{"formula": "ordered Cd0.75Zn0.25S", "sg": "P-43m, #215", "case": "-1% (001) biaxial strain", "xc": "PBEsol", "density [g/cc]": 4.778, "average nearest-neighbor distance ⟨d_NN⟩ [Å]": 2.401, "minimum first-shell distance around Zn [Å]": 2.335, "longest Zn–neighbour distance in the first coordination sphere [Å]": 2.335, "strain component in the direction normal to (001) [%]": 1.394}
{"formula": "ordered HgS0.8Se0.2", "sg": "Imm2, #44", "xc": "r2SCAN", "density [g/cc]": 7.490, "average nearest-neighbor distance ⟨d_NN⟩ [Å]": 2.575, "a-axis lattice constant [Å]": 4.233, "b lattice parameter [Å]": 21.17, "c lattice constant [Å]": 5.988, "mean distance d_avg of the 4 nearest atoms from the Hg site [Å]": 2.594}
{"formula": "anatase-type zirconium oxide", "sg": "I41/amd, #141", "experiment": "ZrO2 (baddeleyite, P21/c): density 5.69 g/cm³ (pigment, specific gravity)", "xc": "PBEsol", "density [g/cc]": 4.810, "average nearest-neighbor distance ⟨d_NN⟩ [Å]": 2.064, "a-axis lattice constant [Å]": 3.996, "c lattice constant [Å]": 10.66, "mean distance d_avg of the 6 nearest atoms from the Zr site [Å]": 2.091}
{"formula": "TiW5N6 (titanium tungsten nitride)", "sg": "C2/m, #12", "xc": "PBEsol", "density [g/cc]": 14.04, "average nearest-neighbor distance ⟨d_NN⟩ [Å]": 2.046, "a-axis lattice constant [Å]": 9.739, "b lattice parameter [Å]": 4.035, "c lattice constant [Å]": 6.373, "conventional-cell β [deg]": 96.88}